First-principles data

At the RPBE on r²SCAN geometries level, Be in solid solution in cubic TiN (titanium nitride) in Fm-3m (rich limits from the elemental reference phases or the onset of spontaneous vacancy formation, neglecting secondary compound phases) (remark: the same calculation in r2SCAN missed its lab check) shows a Q (V_Ti mechanism, equilibrium, Ti-rich, from the most stable site) of 4.41 eV, an activation energy for N-vacancy-mediated diffusion at equilibrium under Ti-rich conditions, referenced to the most stable site of 2.78 eV, an activation energy for Ti-vacancy-mediated diffusion at equilibrium under N-rich conditions, referenced to the most stable site of 2.65 eV and a Q (V_N mechanism, equilibrium, N-rich, from the most stable site) of 8.07 eV.